PET-OMAD-S (machine-learned potential) predicts that h-ZrRuP (+0.5% (11-20) biaxial strain) has an E(ε) − E(0) of 0.793 meV atom⁻¹ and an average in-plane stress (tensile positive) of 1.745 GPa.
PET-MAD-S 1.6 (machine-learned potential) gives V<sub>5</sub>Si (Cmmm) (+2% (001) biaxial strain) an E(ε) − E(0) of 9.099 meV atom⁻¹ and an average in-plane stress (tensile positive) of 5.096 GPa.
DFT-PBEsol predicts that PbSnSeTe (Pmm2) (+2.4% (001) biaxial strain) has an E(ε) − E(0) of 9.118 meV atom⁻¹ and an average in-plane stress (tensile positive) of 2.027 GPa.
Stillinger-Weber (force field) gives Hg4Zn4SeSTe6 (P1) (under biaxial strain of +3.6% in the (001) plane) an E(ε) − E(0) of 18.52 meV atom⁻¹ and an average in-plane stress (tensile positive) of 2.761 GPa.
MACE-MPA-0 (machine-learned potential) predicts that zircon-type HfSiO<sub>4</sub> (-0.5% (001) biaxial strain) has an E(ε) − E(0) of 0.682 meV atom⁻¹ and an average in-plane stress (tensile positive) of -2.013 GPa.
DFT (LDA) predicts that Rb<sub>2</sub>K<sub>2</sub>AuBr<sub>2</sub>Cl (P2/m) ((001)-plane biaxial strain: +3.6%, cell clamped out of plane) has an E(ε) − E(0) of 12.23 meV atom⁻¹ and an average in-plane stress (tensile positive) of 1.527 GPa.
DFT (LDA) gives VReFe4 (F-43m) (+1% biaxial strain in the (001) plane) an E(ε) − E(0) of 3.495 meV atom⁻¹ and an average in-plane stress (tensile positive) of 5.011 GPa.
MEAM (force field) predicts that L12 VCo<sub>3</sub> (+0.8% (001) biaxial strain) has an E(ε) − E(0) of 1.059 meV atom⁻¹ and an average in-plane stress (tensile positive) of 1.881 GPa.
DFT-PBEsol gives Y<sub>4</sub>Au<sub>3</sub>Zn (P4/mmm) (-2% (001) biaxial strain) (remark: doubtful) an E(ε) − E(0) of 6.649 meV atom⁻¹.
PET-OMAD-S (machine-learned potential) predicts that BaAl<sub>4</sub> (I4/mmm) (+1.5% (001) biaxial strain) has an E(ε) − E(0) of 2.692 meV atom⁻¹ and an average in-plane stress (tensile positive) of 1.113 GPa.
DFT-PBEsol gives B20 CoSi (P2<sub>1</sub>3) (+2% [111] uniaxial strain) an E(ε) − E(0) of 4.149 meV atom⁻¹ and a stress along the uniaxial loading direction (positive for tension) of 6.214 GPa.
PET-OMat-S (machine-learned potential) gives TiAl3-type Pd<sub>3</sub>In (-1.5% [100] uniaxial strain) an E(ε) − E(0) of 0.988 meV atom⁻¹ and a stress along the uniaxial loading direction (positive for tension) of -1.164 GPa.
PET-MAD-S 1.6+D3(BJ) (machine-learned potential) predicts that C<sub>11</sub>H<sub>7</sub>N (P2<sub>1</sub>) (+0.75% (001) biaxial strain) has an E(ε) − E(0) of 0.049 meV atom⁻¹ and an average in-plane stress (tensile positive) of 0.127 GPa.
DFT-PBEsol predicts that Ba<sub>5</sub>SrTi<sub>4</sub>O<sub>14</sub> (Amm2) (+0.5% [001] uniaxial strain) has an E(ε) − E(0) of 0.155 meV atom⁻¹ and a stress along the uniaxial loading direction (positive for tension) of 0.822 GPa.
PET-OMat-S (machine-learned potential) predicts that tetragonal Mo<sub>2</sub>B (+1% (001) biaxial strain) has an E(ε) − E(0) of 2.909 meV atom⁻¹ and an average in-plane stress (tensile positive) of 3.783 GPa.
SevenNet-0+D3(BJ) (machine-learned potential) gives In5AlP4As2 (P3m1) (+3% biaxial strain in the (11-20) plane, other dimensions held) an E(ε) − E(0) of 18.24 meV atom⁻¹ and an average in-plane stress (tensile positive) of 3.566 GPa.
PET-OMat-S (machine-learned potential) gives Ta<sub>3</sub>Nb<sub>2</sub>CrC<sub>6</sub> (P3m1) (-4.5% [1-100] uniaxial strain) an E(ε) − E(0) of 28.41 meV atom⁻¹ and a stress along the uniaxial loading direction (positive for tension) of -19.09 GPa.
DFT-r2SCAN gives In4AlP4Sb (R3m) (-1% uniaxial strain along [0001]) an E(ε) − E(0) of 0.938 meV atom⁻¹ and a stress along the uniaxial loading direction (positive for tension) of -1.111 GPa.
MACE-MPA-0 (machine-learned potential) predicts that PbO<sub>2</sub> (Pnma) (+1.5% (010) biaxial strain) has an E(ε) − E(0) of 3.031 meV atom⁻¹ and an average in-plane stress (tensile positive) of 2.239 GPa.
TM gives In<sub>5</sub>AlAs<sub>4</sub>Sb<sub>2</sub> (Pmm2) ([010]–[100] shear strain: +3.6%) an E(ε) − E(0) of 1.862 meV atom⁻¹ and a shear stress component of 0.571 GPa.
SevenNet-0 (machine-learned potential) predicts that Ge3Si2C (P3m1) (+4.5% shear strain between [11-20] and [0001]) (remark: doubtful: it relaxed to a cell whose proportions differ from the given one's by over 8%) has an E(ε) − E(0) of 3.176 meV atom⁻¹ and a shear stress component of 1.282 GPa.
PET-OMAD-S (machine-learned potential) gives Cd<sub>7</sub>HgS<sub>7</sub>Se (R3m) (+2% uniaxial deformation along [0001], cell otherwise fixed) an E(ε) − E(0) of 2.870 meV atom⁻¹ and a stress along the uniaxial loading direction (positive for tension) of 1.811 GPa.
PET-MAD-S 1.6 (machine-learned potential) predicts that Rh<sub>3</sub>Pt<sub>4</sub> (Immm) (+2.4% [001] uniaxial strain) has an E(ε) − E(0) of 4.668 meV atom⁻¹ and a stress along the uniaxial loading direction (positive for tension) of 3.993 GPa.
HSE12s predicts that BaZnSb<sub>2</sub> (P4/nmm) (+2.4% (001) biaxial strain) has an E(ε) − E(0) of 10.05 meV atom⁻¹ and an average in-plane stress (tensile positive) of 2.089 GPa.
MACE-MPA-0 (machine-learned potential) predicts that GeSe (P6<sub>3</sub>/mmc) ((10-10)-plane biaxial strain: +2.4%, cell clamped out of plane) has an E(ε) − E(0) of 11.83 meV atom⁻¹ and an average in-plane stress (tensile positive) of 3.207 GPa.
PET-OMat-S (machine-learned potential) gives TiSiO<sub>4</sub> (Pmmm) ((001)-plane biaxial strain: -3%, cell clamped out of plane) an E(ε) − E(0) of 38.81 meV atom⁻¹ and an average in-plane stress (tensile positive) of -23.54 GPa.
PET-OMat-S (machine-learned potential) gives Mg<sub>3</sub>ZnPb<sub>2</sub>S<sub>4</sub>Se<sub>2</sub> (P1) ((001)-plane biaxial strain: +1.5%, cell clamped out of plane) an E(ε) − E(0) of 3.511 meV atom⁻¹ and an average in-plane stress (tensile positive) of 1.350 GPa.
MACE-MPA-0 (machine-learned potential) gives UAsTe (P4/nmm) (+4.5% (001) biaxial strain) an E(ε) − E(0) of 34.95 meV atom⁻¹ and an average in-plane stress (tensile positive) of 4.785 GPa.
DFT-r2SCAN gives AgCdGaTe<sub>2</sub>Se (Cc) ((100)-plane biaxial strain: +3%, cell clamped out of plane) (remark: doubtful: two programs disagree under PBEsol) an E(ε) − E(0) of 16.69 meV atom⁻¹.
PET-OMAD-S+D3(BJ) (machine-learned potential) predicts that wolframite-type MgWO<sub>4</sub> (P2/c) (-0.5% [010] uniaxial strain) has an E(ε) − E(0) of 0.123 meV atom⁻¹ and a stress along the uniaxial loading direction (positive for tension) of -0.784 GPa.
PET-MAD-S 1.6 (machine-learned potential) gives Ni<sub>2</sub>PtAl<sub>3</sub> (P3m1) ((10-10)-plane biaxial strain: +1%, cell clamped out of plane) an E(ε) − E(0) of 2.942 meV atom⁻¹ and an average in-plane stress (tensile positive) of 3.410 GPa.
DFT-PBEsol predicts that Mg<sub>2</sub>Zn<sub>3</sub>O<sub>5</sub> (Imm2) (-3% (001) biaxial strain) has an E(ε) − E(0) of 7.384 meV atom⁻¹ and an average in-plane stress (tensile positive) of -3.370 GPa.